bare Mo(110), inhibitor layer of chlorotrimethylsilane (bound by SiMe3Cl → SiC3H9* + Cl*), 1.54 nm² cell, 0.7 molecules per nm² by r2SCAN+rVV10 (remark: its electronic state is in doubt) => mean surface-adsorbate Si-Mo bond length 2.65 angstrom, mean surface-adsorbate C-Mo bond length 2.69 angstrom, average Bader partial charge of the largest surface-bound fragment of a molecule -0.35 e, Δμ per cell vs. the uninhibited surface (positive for positive end outward) 0.57 e Å